First-principles data

AgAuSn8 in C222, biaxially strained by +1% in the (100) plane; hybrid DFT (HSE06); density of electronic states g(E) within roughly 0.2 eV on either side of the Fermi level: 0.406 states/eV per atom; ⟨σ_∥⟩ (tension positive): 0.786 GPa
Fe3CoPd2 in P4/mmm; DFT (r2SCAN); density of electronic states g(E) within roughly 0.2 eV on either side of the Fermi level: 0.525 states/eV per atom; spin polarisation near the Fermi level: -55.59 %; modulus of rigidity (Hill average): 75.91 GPa; aggregate Young's modulus Y (VRH): 199.8 GPa; second-order elastic constant C11: 298.3 GPa; second-order elastic constant C12: 82.27 GPa
ZnPd2Cu in Fm-3m; DFT (r2SCAN); density of electronic states g(E) within roughly 0.2 eV on either side of the Fermi level: 0.162 states/eV per atom; avg. Fermi velocity v_F: 10.16 10⁵ m/s
NiAs-type SnCu; rMS-RPBEl; density of electronic states g(E) within roughly 0.2 eV on either side of the Fermi level: 0.326 states/eV per atom; avg. Fermi velocity v_F: 11.70 10⁵ m/s